Simulation summary

compound, space group, case, theory, remark, surface energy [J/m²]
rhombohedral CoCuNi₂, "R3̄m, No. 166", "(112̄0)-oriented surface, 4.9 Å slab", r2SCAN+rVV10, -, 2.67
tetragonal Au₂Ba, "I4₁/amd, No. 141", "(110)-oriented surface, 4.7 Å slab", DFT-PBEsol, -, 0.57
monoclinic Ca₂InIr₂Sn₃, "Cm, No. 8", "(010)-oriented surface, 6.5 Å slab", DFT-HSE06, doubtful: it includes the strain energy of another functional's geometry, 1.18
cubic KNa₂P, "Fm3̄m, No. 225", "(110)-oriented surface, 12.7 Å slab", DFT-PBEsol, -, 0.44
MnPdP, P4/nmm, "(100) surface, 5.4 Å film", PET-OMat-S (machine-learned potential), -, 1.32
RhPdZnAl, P4mm, "(110) surface, 4.3 Å film", HSE12s, doubtful: it includes the strain energy of another functional's geometry, 1.70
rhombohedral AsBa₂Pt₆Si, "R3̄m, No. 166", "(112̄0)-oriented surface, 6.7 Å slab", DFT-PBEsol, -, 0.97
orthorhombic MgRhSi₂, "Cmcm, No. 63", "(010)-oriented surface, 8.9 Å slab", r2SCAN+D3(BJ)-ATM, -, 1.43
MgRuNiAl, F-43m, "(110) surface, 12.6 Å film", optB86b-vdW, doubtful: it includes the strain energy of another functional's geometry, 2.07
cubic tantalum(II) oxide (TaO), "Pm3̄m, No. 221", "(110)-oriented surface, 9.9 Å slab", HISS, doubtful: it includes the strain energy of another functional's geometry, 3.11
Tl2ReCl6, Fm-3m, "(111) surface, 16.9 Å film", DFT-r2SCAN, not the ground state, 0.08
LaInO, P4/nmm, "(100) surface, 6.1 Å film", HISS+SOC, doubtful: it includes the strain energy of another functional's geometry, 0.77